First-principles data

Ti3CSbN in P-3m1 by r2SCAN meta-GGA -> elastic constant C11 277 GPa, elastic constant C12 140 GPa, elastic constant C13 118 GPa, elastic constant C33 273 GPa, elastic constant C44 95.1 GPa, elastic constant C14 0.4 GPa